First-principles data

| Formula | Symmetry | Functional | Remark | Formation energy referenced to the C2/m phases of K2AuI5 and K2AuBr5 [meV atom⁻¹] |
|---|---|---|---|---|
| K2AuI3Br2 | P-1 | mBEEF | doubtful: it includes the strain energy of another functional's geometry | 7.700 |
| K2AuI2Br3 | P1 | PBEsol | - | -1.161 |